Simulation summary

| Crystal | Symmetry | Case | experimental value | Method | Remark | Result |
|---|---|---|---|---|---|---|
| Hf$_2$PtAl$_3$ | Cmmm | at the lattice parameters of Ti$_2$PtAl$_3$ | - | DFT-LDA | - | density of electronic states g(E) within roughly 0.2 eV on either side of the Fermi level 0.520 states/eV per atom |
| manganese aluminum | Pm$\bar{3}$m | -0.8% biaxial strain parallel to (110) | unstrained MnAl (τ, P4/mmm): ordered moment = 1.94 μB (for Mn) | optPBE-vdW | - | density of electronic states g(E) within roughly 0.2 eV on either side of the Fermi level 1.083 states/eV per atom; mean Fermi velocity ⟨v$_F$⟩ 2.541 10⁵ m/s; spin polarization around the Fermi energy -82.90 %; largest local magnetic moment (spin contribution) 1.842 Bohr magnetons; mean in-plane stress (negative in compression) -2.080 GPa |
| FeIr2Cd3 | P4/mmm | - | - | BLYP | not the ground state | density of electronic states g(E) within roughly 0.2 eV on either side of the Fermi level 0.739 states/eV per atom; spin polarization around the Fermi energy -58.12 %; largest local magnetic moment (spin contribution) 2.844 Bohr magnetons |
| Ta$_2$WB$_6$ | R$\bar{3}$m | - | - | LDA (VWN) | - | density of electronic states g(E) within roughly 0.2 eV on either side of the Fermi level 0.382 states/eV per atom |
| CuCoZnGa | F$\bar{4}$3m | - | - | HSE03 | - | density of electronic states g(E) within roughly 0.2 eV on either side of the Fermi level 0.205 states/eV per atom; spin polarization around the Fermi energy -12.48 %; largest local magnetic moment (spin contribution) 1.847 Bohr magnetons |
| W | Pm-3n | - | - | rMS-RPBEl | - | density of electronic states g(E) within roughly 0.2 eV on either side of the Fermi level 0.298 states/eV per atom |
| LuRhPtAu | Pmmm | - | - | SCAN+rVV10 | - | density of electronic states g(E) within roughly 0.2 eV on either side of the Fermi level 0.727 states/eV per atom; mean Fermi velocity ⟨v$_F$⟩ 3.570 10⁵ m/s |
| Cu$_2$CdPbS$_2$Se$_2$ | C2 | - | - | SG4 | - | density of electronic states g(E) within roughly 0.2 eV on either side of the Fermi level 0.239 states/eV per atom |
| TaRhNi | P6$_3$/mmc | - | - | TASK | doubtful | density of electronic states g(E) within roughly 0.2 eV on either side of the Fermi level 0.353 states/eV per atom |
| Hf$_2$V$_2$N$_3$ | I4/mmm | - | - | HSE | - | density of electronic states g(E) within roughly 0.2 eV on either side of the Fermi level 0.394 states/eV per atom |
| HfPd2 | P6/mmm | - | - | HSE | - | density of electronic states g(E) within roughly 0.2 eV on either side of the Fermi level 0.664 states/eV per atom; mean Fermi velocity ⟨v$_F$⟩ 5.944 10⁵ m/s |
| VPtGe | P2$_1$/m | (100) biaxial strain, ε$_∥$ = +4.5%, ε$_⊥$ = 0 | - | r2SCAN+SOC | - | density of electronic states g(E) within roughly 0.2 eV on either side of the Fermi level 0.595 states/eV per atom |
| ZrAuAl$_2$ | P4/mmm | at the lattice parameters of ZrAuGa$_2$ | - | GGA-PBEsol | - | density of electronic states g(E) within roughly 0.2 eV on either side of the Fermi level 0.398 states/eV per atom; mean Fermi velocity ⟨v$_F$⟩ 6.048 10⁵ m/s; free-carrier plasma energy averaged over all directions 5.082 eV; free-carrier plasma energy in the ab plane 4.878 eV; free-carrier plasma energy in the c direction 5.467 eV; ρ × λ (directional average) 12.86 10⁻¹⁶ Ω m² |
| Mg3Ir2PtIn3 | P-62m | - | - | HSE | - | density of electronic states g(E) within roughly 0.2 eV on either side of the Fermi level 0.349 states/eV per atom |
| Ti6Al2N | P-3m1 | - | - | WC | - | density of electronic states g(E) within roughly 0.2 eV on either side of the Fermi level 1.089 states/eV per atom |
| Ta$_3$Ti$_3$CN$_2$ | P3m1 | - | - | HSE | - | density of electronic states g(E) within roughly 0.2 eV on either side of the Fermi level 0.244 states/eV per atom |
| TiTaV$_2$Ge$_2$ | P4mm | - | - | r²SCAN | - | density of electronic states g(E) within roughly 0.2 eV on either side of the Fermi level 0.390 states/eV per atom; free-carrier plasma energy averaged over all directions 3.523 eV; free-carrier plasma energy in the ab plane 3.919 eV; free-carrier plasma energy in the c direction 2.555 eV; ρ × λ (directional average) 17.70 10⁻¹⁶ Ω m²; resistivity–mean free path product in the basal plane 14.89 10⁻¹⁶ Ω m² |
| Ti$_3$Mo$_3$RhCu | R3 | - | - | DFT-LDA | - | density of electronic states g(E) within roughly 0.2 eV on either side of the Fermi level 0.844 states/eV per atom |
| W$_2$MnS$_4$Se$_2$ | P3m1 | - | - | r2SCAN+rVV10 | not the ground state | density of electronic states g(E) within roughly 0.2 eV on either side of the Fermi level 0.156 states/eV per atom; spin polarization around the Fermi energy 78.28 %; largest local magnetic moment (spin contribution) 3.315 Bohr magnetons |
| Sr$_2$CuO$_4$ | I4/mmm | P = 4 GPa | - | r2SCAN+D3(BJ) | - | density of electronic states g(E) within roughly 0.2 eV on either side of the Fermi level 0.248 states/eV per atom |
| TaMo$_3$ | Cmcm | - | - | r2SCAN+SOC | - | density of electronic states g(E) within roughly 0.2 eV on either side of the Fermi level 0.460 states/eV per atom |
| HfC$_2$ | P6/mmm | - | - | GGA-PBEsol | - | density of electronic states g(E) within roughly 0.2 eV on either side of the Fermi level 0.279 states/eV per atom; mean Fermi velocity ⟨v$_F$⟩ 8.666 10⁵ m/s |
| AlCoMoNi | Pmmm | - | - | PBEsol+SOC | - | density of electronic states g(E) within roughly 0.2 eV on either side of the Fermi level 1.196 states/eV per atom; largest local magnetic moment (spin contribution) 0.736 Bohr magnetons; magnitude of the largest atomic orbital magnetic moment 0.020 Bohr magnetons |
| WCo | Pmma | -0.75% biaxial strain parallel to (001) | - | HSE | - | density of electronic states g(E) within roughly 0.2 eV on either side of the Fermi level 0.622 states/eV per atom; mean Fermi velocity ⟨v$_F$⟩ 5.127 10⁵ m/s; E$_{strain}$ 2.729 meV per atom; mean in-plane stress (negative in compression) -4.898 GPa |
| Ti$_2$MoCu$_6$ | P6/mmm | - | - | MS2 | - | density of electronic states g(E) within roughly 0.2 eV on either side of the Fermi level 0.407 states/eV per atom |
| Fe$_7$Al$_2$ | P$\bar{3}$m1 | (0001) biaxial strain, ε$_∥$ = +3.6%, ε$_⊥$ = 0 | - | HSE | - | density of electronic states g(E) within roughly 0.2 eV on either side of the Fermi level 0.371 states/eV per atom; spin polarization around the Fermi energy -37.05 %; largest local magnetic moment (spin contribution) 3.133 Bohr magnetons; E$_{strain}$ 33.61 meV per atom; mean in-plane stress (negative in compression) 10.92 GPa |
| HfRuC | P$\bar{6}$2m | - | - | MS0 | - | density of electronic states g(E) within roughly 0.2 eV on either side of the Fermi level 0.505 states/eV per atom |
| V$_2$WSi$_6$ | C222 | - | - | GGA-PBEsol | - | density of electronic states g(E) within roughly 0.2 eV on either side of the Fermi level 0.476 states/eV per atom; Hill-averaged shear modulus G$_H$ 162.2 GPa; Hill Young's modulus E$_H$ 384.4 GPa; ν$_H$ 0.185; polycrystalline longitudinal sound velocity 7.993 km s⁻¹; isotropic aggregate V$_S$ 4.970 km s⁻¹ |
| Cd4Se3Te | R-3m | - | - | GGA-PBEsol | - | density of electronic states g(E) within roughly 0.2 eV on either side of the Fermi level 0.226 states/eV per atom |
| Nb2VN3 | Amm2 | - | - | SOGGA | - | density of electronic states g(E) within roughly 0.2 eV on either side of the Fermi level 0.165 states/eV per atom |
| FeCo$_2$Ga | Fm$\bar{3}$m | - | - | TPSS | - | density of electronic states g(E) within roughly 0.2 eV on either side of the Fermi level 0.248 states/eV per atom; mean Fermi velocity ⟨v$_F$⟩ 6.611 10⁵ m/s; spin polarization around the Fermi energy 71.21 %; largest local magnetic moment (spin contribution) 2.743 Bohr magnetons |
| LaPtAl$_3$ | I4mm | at the lattice parameters of SrPtAl$_3$ | - | r²SCAN | - | density of electronic states g(E) within roughly 0.2 eV on either side of the Fermi level 0.485 states/eV per atom; free-carrier plasma energy averaged over all directions 4.420 eV; free-carrier plasma energy in the ab plane 4.609 eV; free-carrier plasma energy in the c direction 4.016 eV; ρ × λ (directional average) 14.97 10⁻¹⁶ Ω m²; resistivity–mean free path product in the basal plane 14.10 10⁻¹⁶ Ω m² |